Rh$_4$As$_3$Te$_5$ in R3 by DFT (r2SCAN) => density 8.53 g/cm³, energy above competing phases 30 meV/atom, cohesive energy 3.98 eV/atom, states at Fermi level 0.44 per eV per atom